DFT results

LAK with a full core hole on r²SCAN geometries run on amorphous InGaZnO4, O atom (neighbours Ga at 1.85 Å (which has 5 O), In at 2.08 Å (4 O), In at 2.10 Å (6 O); 3.79 Å from the defect) at an O vacancy (charge 0; the missing O was bonded to 3 In and 1 Ga; nearest metals In at 1.9 Å, In at 2.0 Å, In at 2.5 Å, Ga at 2.5 Å and Ga at 2.9 Å), 1 eV broadening, energy scale calibrated to ZnO's measured peak (remark: not checked against measurements; a learned potential made the glass) finished: O K-edge σ_abs at peak 1 of 4 = 1.36 Mb, O K-edge XAS peak cross-section (peak 2 of 4) = 0.55 Mb, O K-edge XANES peak cross-section (peak 3 of 4) = 0.52 Mb, σ_abs at the 4th of 4 O K-edge maxima = 0.54 Mb